DFT results

an isolated Mo adatom on Cu(111) whose top layer contains Al at a fraction of 1/4 was studied in RPBE (remark: the same calculation in r2SCAN+rVV10 missed its lab check on metal adatoms; the added element's arrangement is assumed), where its adsorption energy from the free atom (negative if bound) equals -2.121 eV.

Within RPBE, a single ruthenium adatom on ruthenium (0001) with silicon on a quarter of the top-layer lattice sites (remark: the same calculation in r2SCAN+rVV10 missed its lab check on metal adatoms; the added element's arrangement is assumed) is found to have an adsorption energy from the free atom (negative if bound) of -5.023 eV.

Within r2SCAN+rVV10, a single iridium adatom on iridium (111) with silicon on a quarter of the top-layer lattice sites (remark: this method missed its lab check on metal adatoms; the program warned about an electronic state; the added element's arrangement is assumed) is found to have an adsorption energy from the free atom (negative if bound) of -6.259 eV.

a single iridium adatom on the (110) surface of tungsten with half a monolayer of oxygen ordered (2×1) in threefold hollow sites was studied in RPBE (remark: the same calculation in r2SCAN+rVV10 missed its lab check on metal adatoms), where its adsorption energy from the free atom (negative if bound) equals -5.932 eV.

Within r2SCAN+rVV10, a single Ru adatom on 1 ML pseudomorphic Nb/Mo(110) (remark: this method missed its lab check on metal adatoms; the added element's arrangement is assumed) is found to have an adsorption energy from the free atom (negative if bound) of -6.186 eV.

Within r2SCAN+rVV10, Cu/Rh(110) (single adatom) (remark: this method missed its lab check on metal adatoms; the slab's magnetism may be an artefact) is found to have an adsorption energy from the free atom (negative if bound) of -4.076 eV.

an isolated H adatom on clean Ta-terminated θ-TaN(0001) was studied in rev-vdW-DF2 (remark: not checked against measurements), where its adsorption energy from the free atom (negative if bound) equals -3.746 eV.

W/W(1 ML)/Ta(110) with the overlayer pseudomorphic, single adatom was studied in RPBE (remark: the same calculation in r2SCAN+rVV10 missed its lab check on metal adatoms; the added element's arrangement is assumed), where its adsorption energy from the free atom (negative if bound) equals -6.462 eV.

Within HSE06+D3(BJ)//r2SCAN+rVV10, a single Os adatom on monolayer MoS2 (remark: the same calculation in r2SCAN+rVV10 missed its lab check on metal adatoms) is found to have an adsorption energy from the free atom (negative if bound) of -2.810 eV.

Within RPBE, an isolated Ru adatom on Co(0001) whose top layer contains Pt at a fraction of 1/4 (remark: the same calculation in r2SCAN+rVV10 missed its lab check on metal adatoms; the added element's arrangement is assumed) is found to have an adsorption energy from the free atom (negative if bound) of -4.143 eV.

a lone Ir adatom on otherwise adsorbate-free α-Al2O3(0001) was studied in rev-vdW-DF2 (remark: the same calculation in r2SCAN+rVV10 missed its lab check on metal adatoms), where its adsorption energy from the free atom (negative if bound) equals -2.342 eV.

an isolated Mo adatom on the clean, Ti-terminated TiN(111) surface was studied in r2SCAN+rVV10 (remark: this method missed its lab check on metal adatoms; the program warned about an electronic state; the slab's magnetism may be an artefact), where its adsorption energy from the free atom (negative if bound) equals -3.976 eV.